First-principles data

interstitial vanadium inside the layer in free-standing monolayer 2H-MoSe2
functional: r2SCAN+rVV10
remark: not checked against measurements
binding energy of the free neutral atom to the sheet (positive if bound): 2.29 eV

free-standing 2H-MoS₂ monolayer with an adsorbed In atom
functional: hybrid DFT (HSE06)
remark: depends on the cell's size; not checked against measurements
binding energy of the free neutral atom to the sheet (positive if bound): 1.08 eV